Calculations on substitutional Ta on the Hf site (Ta<sub>Hf</sub>) in m-HfO<sub>2</sub> (total magnetization (μB): 1 for q = 0, 2 for q = -1) with DFT (r2SCAN) (remark: such energies were too low in their lab check) yield an optical ionization energy (vertical) for electron detrapping from charge -1 of 0.97 eV.